Fe2Si8As3P5 (space group P1) / r2SCAN+rVV10 (remark: doubtful: it includes the strain energy of another functional's geometry) / energy of formation -0.21 eV/atom